{"formula": "T-phase (P4mm) PbZr0.5Ti0.5O3 (001) layer between two grounded Ag (001) contacts", "case": "16 cation planes thick, ending in (Zr,Ti)O2 below and PbO above, ordered alloy, fcc Ag strained to fit the film, single domain", "xc": "r²SCAN+rVV10", "remark": "not checked against measurements; an interface reacted", "energy difference between polarization states (up minus down) [J/m2]": -1.06, "top-electrode voltage at which both polarization states are equally stable (to first order) [V]": 0.70}